Calculated properties

DFT-HSE06 predicts that near-interfacial Ga_i defect in an a-Al₂O₃/a-InGaZn₄O₇ stack (4.7 Å into the amorphous Al2O3 from interface 1, bonded to 5 O at charge +3, bonded to 1 Al + 2 O at charge +1) (remark: one site in one model; shallow levels aren't counted) has an only stable charge state within the gap of amorphous InGaZn₄O₇ of 3 e.